The (111) face of InTh4Te3 (Im-3m) was studied in r2SCAN+rVV10, where its surface energy equals 1.2 J/m2. NiSiF6 (R-3) was studied in r2SCAN+U+rVV10, where its formation energy equals -3.0 eV/atom. The (21-31) surface of Lu2CuAl3 (R-3m) was studied in r2SCAN, where its work function equals 3.6 eV. Rb4In2SnTa2O12 (P-3m1) was studied in G0W0 from r2SCAN (with r2SCAN's spin-orbit coupling added), where its computed least direct gap by G0W0 with spin-orbit coupling equals 5.09 eV and its computed excess of the least direct gap over the band gap by G0W0 with spin-orbit coupling equals 0.00 eV. Within r2SCAN+rVV10, In3SbTe4 (R-3m) is found to have a shear modulus of 15 GPa and a Young's modulus of 41 GPa. MgTi2N3 (Immm) was studied in r2SCAN, where its formation energy equals -1.7 eV/atom. Within r2SCAN, a neutral manganese vacancy (V_Mn) in MnFe6Si (Cmmm) (Mn-rich regime) is found to have a formation energy of 1.4 eV. LiYH4 (P-42c) was studied in r2SCAN+U ΔSCF, scaled to measurement (remark: in a strongly distorted host), where its estimated energy of Ce³⁺'s lowest 4f-5d absorption equals 1.89 eV. TlGa3N4 (I-42m) was studied in HSE06, where its volume equals 13 Å³/atom. Within r2SCAN, Hf6IrGa2 (Cmcm) is found to have a shear modulus of 59 GPa and a Young's modulus of 153 GPa. Within the study of doping limits (r2SCAN+rVV10, against HSE06's band edges), IrSb3 (Im-3) is found to have a p-type doping limit above the valence-band top of -0.91 eV and a n-type doping limit below the conduction-band bottom of -0.59 eV. Sr2LaMoO5N (Cmc21) was studied in r2SCAN, where its density equals 4.91 g/cm³, its energy above competing phases equals -14 meV/atom and its cohesive energy equals 5.96 eV/atom. Within r2SCAN+rVV10, Cu3Al5As2Se6 (I-43m) is found to have a mean surface energy of the equilibrium shape of 0.69 J/m², a share of the equilibrium shape on its main form of face of 99 %, a flatness of the equilibrium shape of 1, an elongation of the equilibrium shape of 1, a sphericity of the equilibrium shape of 0.91 and a formation energy of a 5 nm particle of -0.580 eV per atom. Within r2SCAN+U, ramsdellite MnO2 (Pnma) is found to have a shear modulus of 83 GPa and a Young's modulus of 210 GPa. MnNi5 (Cmmm) was studied in r2SCAN, where its density equals 8.80 g/cm³, its energy above competing phases equals 7 meV/atom, its cohesive energy equals 4.54 eV/atom and its states at Fermi level equals 0.63 per eV per atom. V9Ru3Au4 (P4mm) was studied in r2SCAN, where its largest atomic moment equals 1.34 μB, its magnetisation equals 0.00 T and its size of the spin polarisation at Fermi level equals 0.00 %. Within r2SCAN+rVV10, LiInP2Se6 (P-31c) is found to have a density of 4.55 g/cm³, an energy above competing phases of -30 meV/atom and a cohesive energy of 3.29 eV/atom. ZnMo2O4 (F-43m) (no spin) was studied in r2SCAN, where its volume equals 11 Å³/atom. Within G0W0 from r2SCAN (with r2SCAN's spin-orbit coupling added), CaLu2Te4 (R-3m) is found to have a computed least direct gap by G0W0 with spin-orbit coupling of 2.80 eV and a computed excess of the least direct gap over the band gap by G0W0 with spin-orbit coupling of 0.82 eV. Within r2SCAN, TaW30N48 (P-31m) is found to have a density of 12.16 g/cm³, an energy above competing phases of 85 meV/atom, a cohesive energy of 6.53 eV/atom and a states at Fermi level of 0.19 per eV per atom. Within r2SCAN, the (110) surface of V5B6 (Pmma) is found to have a work function of 4.7 eV. AgVMoS4 (Cmcm) was studied in r2SCAN+rVV10, where its volume equals 18 Å³/atom. Within r2SCAN, Ca2BiNbO6 (R3) is found to have a shear modulus of 47 GPa and a Young's modulus of 125 GPa. Within r2SCAN, RbCu2TaTe2Se2 (Ama2) is found to have an electronic permittivity by r2SCAN of 6.25.